Within r²SCAN+D4, VSbO4 (P2_1/m) is found to have a calculated VBM–CBM gap of 2.32 eV.
Within r2SCAN, YRh2Zn3 (Cmm2) (no spin) is found to have a calculated VBM–CBM gap of 0.00 eV.
Within DD-r²SCANH with spin-orbit coupling, cubic TiBaO3 (Pm-3m) is found to have a calculated VBM–CBM gap of 3.51 eV. When it is measured, the band gap is 3.41 eV (thermal gap from high-temperature equilibrium conductivity (above 600 C), conductivity minimum vs PO2).
the barium hafnium sulfide Ba3HfS5 (P4/mmm) was studied in r²SCAN+rVV10, where its calculated VBM–CBM gap equals 1.09 eV.